First-principles data

Formula & Case & Functional & Remark & Electron affinity (from the bulk band edge, face with the higher vacuum level) [eV] & Electron affinity (from the bulk band edge, face with the lower vacuum level) [eV] \\
\hline
free-standing (111) slab of nonpolar orthorhombic (Pbcn) HfO2 with 5 cation layers & indexed on a 4.9 × 5.7 × 5.2 Å cell, with 4 H2O taken up on each face per 48 Å² cell & one-shot HSE06 on r2SCAN+rVV10 orbitals and geometries & not checked against measurements; some molecules are loosely bound and turn easily; sensitive to the arrangement of H; the k-mesh can miss a band edge & 1.45 & 1.02 \\